When La₈Mg₂In [No. 12] is calculated with r2SCAN meta-GGA, the formation enthalpy is -0.16 eV per atom.
When Ni₆SiS₂ [No. 107] is calculated with r2SCAN meta-GGA, the formation enthalpy is -0.40 eV per atom.
We ran r2SCAN meta-GGA on BaPdAuSn₂ [No. 129] and found that its formation enthalpy is -0.70 eV per atom.
When Cu₃Cr₄O₁₂ [No. 204] is calculated with r2SCAN+U, the formation enthalpy is -1.55 eV per atom.
We ran r2SCAN+rVV10 on C₁₆H₁₄CaO₈ [No. 15] and found that its formation enthalpy is -0.58 eV per atom.
When TaNbMo₆ [No. 38] is calculated with r2SCAN meta-GGA, the formation enthalpy is -0.09 eV per atom.
When Tl₂AgCuBr₅ [No. 36] is calculated with r2SCAN+U+rVV10, the formation enthalpy is -0.65 eV per atom.
We ran r2SCAN meta-GGA on NiIr₂Zn [No. 12] and found that its formation enthalpy is -0.10 eV per atom.
We ran r2SCAN meta-GGA on Ni12ZnAs3 [P4/mmm] and found that its formation enthalpy is -0.14 eV per atom.
When Rb₅ThF₉ [No. 36] is calculated with r2SCAN meta-GGA, the formation enthalpy is -3.48 eV per atom.
We ran r2SCAN+rVV10 on Na₃TcCl₈ [No. 21] and found that its formation enthalpy is -1.45 eV per atom.
We ran r2SCAN meta-GGA on MgTa₂Ni₉ [No. 123] and found that its formation enthalpy is -0.27 eV per atom.